{"formula": "orthorhombic manganese phosphide(001) slab", "sg": "Pnma", "case": "11.7 Å film", "xc": "GGA-PBE", "work function [eV]": 4.93}
{"formula": "HfSi2N4", "sg": "Pm", "case": "neutral N-site vacancy (V_N) (site 2 of 8), 28-atom cell, from the pure elements", "xc": "rSCAN", "remark": "doubtful: it includes the strain energy of another functional's geometry", "defect formation energy [eV]": 3.69}
{"formula": "CdI2-type magnesium iodide", "sg": "P-3m1", "case": "2D sheet, 4 layers", "xc": "r2SCAN+D3(BJ)", "electron affinity [eV]": 2.50}
{"formula": "MgSc2Se4 (magnesium scandium selenide)", "sg": "I41/amd", "case": "Bi atom occupying a Mg lattice site (Bi_Mg), 1 in 4", "xc": "PET-OMAD-S (machine-learned potential)", "substitution energy [eV]": 2.87}